r2SCAN meta-GGA run on AlMo3 (space group #223), V_Al–P complex, P next to 12 Mo finished: Bader charge of P = -1.11 e, Bader volume of P = 16.1 Å³
r2SCAN meta-GGA run on cubic GaP, vacancy–Te defect pair (V_{P}–Te_{P}), charge 0, atom: P with 4 Ga at 2.34 to 2.36 Å, 3.9 Å from the defect finished: Bader charge of P (ground state) = -0.80 e, change in the Bader charge of P (from the perfect crystal) = 0.00 e